Simulation summary

Q: What does PBE+D3 give for HAlO₂ (Pmn2₁, No. 31) (at 10 gigapascals)?
A: The calculated VBM–CBM gap is 6.62 eV.